Y2Sc3AlN6 [C2/m] by DFT-PBE (remark: doubtful: the gap is so narrow that the bands may be inverted) -> me* 0.25 m_e
PdAsP [Cc] by DFT (LDA) -> me* 0.30 m_e
Mg2Cd2CaZnO6 [Cm, monoclinic] by PBEsol+D3(BJ) -> me* 0.25 m_e
MgSn2Br6 [P-31m, trigonal] by vdW-DF-C09 -> me* 0.33 m_e
KLiNb2O6 [R3, rhombohedral] by DFT-PBEsol -> me* 0.99 m_e
Al4P2AsSb [Pmm2, orthorhombic] by DFT-r2SCAN -> me* 0.28 m_e
Al8N2As4SbP [Fmm2] by DFT-PBEsol -> me* 0.12 m_e
Ga6P5N [P31m] by DFT-PBEsol -> me* 0.12 m_e
Cd5SSe4 [Imm2, orthorhombic] by PBE+D3(BJ) -> me* 0.08 m_e
ScGaAl2SiO8 [Cm] by DFT-PBE -> me* 0.43 m_e
Sc2GaN3 [I4/mmm, tetragonal] by revTPSS -> me* 0.25 m_e
SnGeSi14 [Cm, monoclinic] by PBE+rVV10L (remark: doubtful: the gap is so narrow that the bands may be inverted) -> me* 0.27 m_e
RbYCdAs2 [Cmc21, orthorhombic] by DFT-PBEsol (remark: doubtful) -> me* 0.33 m_e
BaPbCaWO6 [I-4, tetragonal] by DFT-PBEsol -> me* 0.79 m_e
ZnCd3Ge2Si2O12 [P1] by mBJ -> me* 0.34 m_e
WMoSSe3 [Pmn21], sheet, 4 layers by PBE+D3(BJ) (remark: doubtful) -> me* 0.74 m_e